Computed values

Q: What does ωB97M-V/SMD//B3LYP-D4 give for H₃PO₄-promoted Si–O hydrolysis in water of Si(CH₃)(OH)₂-OSiH₃ (a cluster model of low-k organosilicate glass) (3 further explicit waters, etchant at 1 mol/L, associative path) (remark: this method missed its lab check; a structure keeps a stray imaginary mode)?
A: The Gibbs free energy of the product complex relative to the separated reactants at 25 °C is 31.2 kJ/mol.

Task: estimate the ωB97M-V/C-PCM//B3LYP-D4 result for the cleavage of the Al–P bond by HBr in water for the AlCl₂(H₂O)-PH₂ cluster model of AlP (3 further explicit waters, etchant at 1 mol/L, its parts already together, a path on which the metal first binds the new group) (remark: this method missed its lab check; includes the metal's uptake of water; the metal may hold too few waters).
Answer: Gibbs free energy of the product complex relative to the separated reactants at 25 °C -87.3 kJ/mol

Q: What does ωB97M-V/C-PCM//B3LYP-D4 give for Si-N cleavage by F⁻(aq) + NH₄⁺(aq) in Si(NH₂)(OH)₂-NHSiH₃ (SiN cluster model) (3 further explicit waters, etchant at 1 mol/L, its parts already together, associative path) (remark: this method missed its lab check)?
A: The Gibbs free energy of the product complex relative to the separated reactants at 25 °C is -41.1 kJ/mol.

Q: What does LC-ωPBE-D3(BJ)/SMD//B3LYP-D4 give for the aqueous oxidation of the Si-Si bond of SiF3-SiH2F (a cluster model of silicon) by H2O2 (3 further explicit waters, etchant at 1 mol/L, multistep oxidation) (remark: this method missed its lab check)?
A: The Gibbs free energy of the product complex relative to the separated reactants at 25 °C is -557.7 kJ/mol.